DFT results

Within DFT (r2SCAN), Pb3FeNb2O9 in P-3m1 is found to have a ρ_calc of 8.530 g/cm³, an average nearest-neighbor distance of 2.146 Å, a lattice parameter a of 5.699 Å, a lattice parameter c of 6.972 Å and a mean distance between the lead site and the 12 closest atoms of 2.849 Å.
Mo3NbW2Ag2 in Pmm2 (at 3 GPa) was studied in HSE12 (remark: doubtful: it relaxed to a cell whose proportions differ from the given one's by over 8%), where its calculated bandgap equals 0.00 eV.